We ran rev-vdW-DF2 on the band of the Mo-F stretch of F bonded to Mo (the higher in wavenumber of 2 such; one mode per cell) at the reacting site before the step O-H* + O-MoF5* → (O)2MoF4* + HF (earlier: MoF6 binds at O-H and loses F as HF) on hydroxylated α-Al₂O₃(0001) (15.3 bridging OH/nm²) (A_cell = 1.4 nm²) and found that its mean length of the bonds involved in the stretch is 1.883 Å. We ran PBEsol on the band of the C-C stretch of CH bonded to two C (mixed with the bend of CH bonded to two C; the 2nd highest in wavenumber of 3 such; one mode per cell) at the reacting site after the step Si-H* + CoCp2 → Si-C5H5* + CoH(C5H5) on Si(100)-(2×1)-H phase with all dimers doubly occupied as H–Si–Si–H (A_cell = 1.2 nm²) (remark: the product may have lower forms) and found that its mean length of the bonds involved in the stretch is 1.375 Å.